First-principles data

RPBE + transition-state theory with r2SCAN vibrations run on adsorbed Al atom on C2/m CuAl(110) with Al termination, ideal bulk cut, most stable termination, unit cell with β = 125° (remark: the same calculation in r2SCAN missed its lab check on pure metals' adatoms; this ideal face wouldn't be stable in equilibrium; the path runs obliquely to this direction) finished: log10 of the [1-10]-direction defect diffusion coefficient in cm²/s at 300 °C = -6.4